At the TPSS level, K3Cl2Br in P-3m1 (remark: doubtful) shows a hole mass (harmonic mean over directions) of 2.108 m_e.